compound & case & method & local moment μ_Ti (within atomic spheres, t = 103.02 fs) [μ_B] & local moment μ_Ti (within atomic spheres, t = 130.84 fs) [μ_B] \\
\hline
bare C54-TiSi2(001) & recoil ejection of Ti from the surface, kick along the outward normal to the Ti atom, which has 2 Ti-Ti and 8 Ti-Si bonds to the surface and lies 0.07 Å below the highest atom, 1.57 nm² cell at 0 K, one trajectory after a recoil of 7.239 eV & r2SCAN molecular dynamics & 2.38 & 2.43 \\